At the DFT (r2SCAN) level, Mg3FePd12 [P4/mmm, no. 123] shows a plasma frequency ωp of 4.55 eV, an rms Fermi velocity ⟨v_F²⟩^(1/2) of 3.52 ×10⁵ m/s, a figure of merit ρ0λ of 10.7 ×10⁻¹⁶ Ω m², a lowest free-carrier plasma energy of 4.14 eV, a largest principal plasma frequency of 4.74 eV and a ρ × λ (best axis) of 9.83 ×10⁻¹⁶ Ω m².
At the r2SCAN+rVV10 level, GeTe2 [C2/c, no. 15] shows a plasma frequency ωp of 0.84 eV, an rms Fermi velocity ⟨v_F²⟩^(1/2) of 3.48 ×10⁵ m/s, a figure of merit ρ0λ of 253 ×10⁻¹⁶ Ω m², a lowest free-carrier plasma energy of 0.70 eV, a largest principal plasma frequency of 1.04 eV and a ρ × λ (best axis) of 168 ×10⁻¹⁶ Ω m².